compound & system & method & remark & result \\
\hline
aqueous oxidation of the Ge-H bond of Ge(SiH$_3$)$_3$-H (a SiGe cluster model) by H$_2$O$_2$ with NH$_3$ & 3 further explicit waters, etchant at 1 mol/L, its parts already together, one-step oxidation & LC-ωPBE-D3(BJ)/SMD//B3LYP-D4 & this method missed its lab check; the change with temperature is unreliable; B3LYP-D4 and ωB97M-V disagree, so the saddle may be misplaced; ωB97M-V's barriers for Ge and SiGe are far above those from measured etch rates & log10 of the Eyring rate constant per bond (s⁻¹) at 80 °C and 1 M preassociated etchant -14.0 \\
gaseous As(SH)2 & name: bis(sulfanyl)arsenic & binary-encounter-Bethe (BEB) theory on G0W0 levels//ωB97X-D3(BJ) & not checked against measurements & σ$_{ion}$ (total, electron impact, 50 eV) 13.0 Å²; σ$_{ion}$ (total, electron impact, 70 eV) 12.9 Å²; σ$_{ion}$ (total, electron impact, 100 eV) 11.9 Å²; σ$_{ion}$ (total, electron impact, 200 eV) 8.68 Å²; σ$_{ion}$ (total, electron impact, 500 eV) 4.77 Å²; σ$_{ion}$ (total, electron impact, 1000 eV) 2.82 Å² \\
a-In-Ga-O (cation ratio In:Ga = 1:5) & O atom (bonded to 2 In and 2 Ga; 2.68 Å from the defect) at interstitial H (charge +1; as a hydroxyl; nearest metals Ga at 2.3 Å, In at 2.4 Å, Ga at 2.5 Å, In at 2.7 Å and Ga at 2.8 Å) & HSE06 on r²SCAN geometries & such values missed their lab check; a learned potential made the glass & nuclear quadrupole coupling constant C_Q of ¹⁷O -2.05 MHz \\
IrCl3* dissociation to IrCl2* + Cl* on O/Ir(111) with 9.7 O atoms/nm² & 1.03 nm² surface supercell & r²SCAN+rVV10//rev-vdW-DF2 & the same calculation in rev-vdW-DF2 missed its lab check on clean surfaces' barriers; the layer rearranges into a higher form than its reference, and a lower one may exist; the search may have missed a lower arrangement of the layer & activation barrier relative to the adsorbed reactant 0.53 eV; transition-state energy referenced to the vapor-phase reactant -2.57 eV; transition-state energy relative to that on the clean surface, both referenced to the gas phase 2.08 eV \\